{"compound": "amorphous In-Ga-Zn-O (In:Ga:Zn = 2:1:2)", "system": "O atom (of a hydroxyl; neighbours Ga at 1.96 Å (which has 5 O), In at 2.26 Å (6 O), In at 2.26 Å (6 O); H at 1.004 Å; 1.0 Å from the defect) at interstitial H (charge +1; as a hydroxyl; nearest metals Ga at 2.5 Å, Ga at 2.5 Å, Zn at 2.6 Å, In at 2.7 Å and In at 2.7 Å), 1 eV broadening, energy scale calibrated to ZnO's measured peak", "method": "r²SCAN with half a core hole", "remark": "not checked against measurements; a learned potential made the glass; includes a lasting rearrangement of the glass", "cross section at the 1st of 2 maxima in the O K-edge NEXAFS spectrum [Mb]": 0.79, "O K-edge absorption cross section at the 2nd of 2 peaks [Mb]": 1.67}
{"compound": "argutite (GeO2)", "system": "(Ga_Ge–Ga_Ge) defect complex, charge 0, spin 1, about Cs symmetry, nucleus: O with 3 Ge at 1.89 to 1.90 Å, 2.61 Å from the atom with the most spin, mean of 2 alike", "method": "DD-PBE0 on HSE06 geometries", "Fermi contact hyperfine coupling a_iso of ¹⁷O [MHz]": -2.37, "¹⁷O dipolar hyperfine coupling T (A∥ = a_iso + 2T) [MHz]": -2.82, "C_Q(¹⁷O) [MHz]": 7.75, "net spin within the atom's Voronoi cell [electrons]": 0.029}
{"compound": "amorphous In-Ga-Zn-O (In:Ga:Zn = 1:2:1)", "system": "O atom (bonded to 3 In and 1 Zn; 3.72 Å from the defect) at an O vacancy holding one H (charge -1; as H on metal; the missing O was bonded to 1 In and 2 Zn; nearest metals Zn at 1.7 Å, Zn at 1.9 Å, In at 2.3 Å, Ga at 3.3 Å and Ga at 3.7 Å)", "method": "DFT-r2SCAN", "remark": "not checked against measurements; a learned potential made the glass; metals trap two of the electrons, and in HSE06 such forms are almost never as stable as charge +1; without the cell's charged background, about 0.2 eV higher per unit of positive charge; with the core hole its sign may differ", "initial-state chemical shift of the O 1s binding energy from its mean in the defect-free film [eV]": 0.40, "initial-state O 1s core-level binding energy shift relative to the same atom in the defect-free structure [eV]": 0.11}
{"compound": "Al4Sb3As", "space_group": "No. 215", "system": "O_i defect, an ordered alloy", "method": "r²SCAN+rVV10 with HSE06 band edges", "remark": "a lower state may be missing; spin-orbit coupling matters here, and is left out", "(1+/0) charge transition level above the VBM [eV]": 0.18, "(1+/0) charge transition level below the CBM [eV]": 1.24}